Computed values

crystal	symmetry	theory	remark	energy of mixing from VCl2I and CrCl2I in the Cmcm structure [meV/atom]
VCrCl4I2	C2/m, No. 12	rVV10	not the ground state; doubtful: the cell and its end members may not have kept one structure	16.88